Calculated properties

Task: estimate the HSE06 result for the H–vacancy complex (H_i–V_Hf) in ordered Hf0.5Zr0.5O2 (Pc, No. 7) (ordered alloy phase) (remark: v_Hf–H_i(-5) may not be converged).
Answer: metastable (-4/-5) level relative to the valence band maximum 4.08 eV and metastable (-4/-5) level's depth below the conduction band minimum 1.51 eV